DFT results

We ran DFT-PBEsol on monoclinic InGeSb (Cm) and found that its average distance from the Sb site to its 13 nearest neighbors is 3.290 Å.